Q: What does PBE+D3(BJ) give for AuCuO₄ in #38?
A: The lattice constant a is 4.506 angstrom, the unit cell dimension c is 10.04 angstrom and the density ρ is 7.961 g/cc.